Ti3Co2Cu3 (P-62m)
functional: r2SCAN
density of states N(E) averaged over approximately EF ± 0.2 eV: 0.564 states/eV per atom